DFT results

Task: estimate the DFT-HSE06 result for cubic NbOsAs (F-43m).
Answer: bulk modulus B_0 224 GPa

Q: What does MEAM (force field) give for w-AlN (-1.2% biaxial strain parallel to (10-10))?
A: The strain energy per atom is 2.738 meV per atom and the average of the two in-plane principal stresses (tension taken as positive) is -3.283 GPa.